Calculated properties

1. B2 PtAl: PW91 (remark: without LO-TO splitting) highest Γ-point phonon frequency 204 cm-1
2. As2Se3 [C2/m]: vdW-DF-cx (remark: without LO-TO splitting) highest Γ-point phonon frequency 241 cm-1